compound	space group	case	functional	remark	result
Ge2Sb2Sc5	Cmce	-	r²SCAN+rVV10	-	V/N 21.8 A^3/atom
CaHfIr2	P4/mmm	-	DFT-PBEsol	-	magnetic moment per atom 0.00 μ_B/atom
Mg8PbGe7As12P4	P1	-	r²SCANh	-	magnetic moment per atom 0.00 μ_B/atom
AlCoFe6(1 1 2) slab	P4/mmm	-	DFT-r2SCAN	-	surface energy σ 2.41 J/m2
corundum-type Mg4O9Ta2	-	interstitial H atom (H_i)	the study of a defect (r²SCAN, against HSE06's band edges)	-	ΔH_f of the defect at E_F = E_VBM + E_g/2 in its most favorable growth limit 0.94 eV
SiTi8	I4/mmm	-	DFT-r2SCAN	-	elongation of the Wulff shape 1.01; Wulff shape flatness 1; area-averaged γ of the equilibrium crystal shape (ECS) 1.989 J/m2; energy of formation for a particle 5 nanometres in size 0.096 eV atom⁻¹; ECS sphericity 0.96
HfW7Si16O48	C2	-	r²SCAN+U	-	calculated band-gap energy 1.95 eV
IrP18Sb18Sc35	P3m1	-	DFT-r2SCAN	-	magnetic moment per atom 0.00 μ_B/atom
GeO4Sn	I4_1md	-	DFT-HSE06	or more	HSE06 minimum direct CB1–CB2 splitting near the CBM 3 eV
Na4AlHfSi2O8(PO4)	Cc	-	PBE0	-	calculated minimum direct band gap 6.79 eV; calculated density 3.74 g cm⁻³
Pb16AuZr12Ti3O48	P1	-	DFT-r2SCAN	-	calculated density 8.10 g cm⁻³; energy above the convex hull of competing phases 59 meV/atom; E_coh per atom 5.86 eV atom⁻¹
GeInO3	P-31m	-	DFT-HSE06	-	calculated band-gap energy 2.80 eV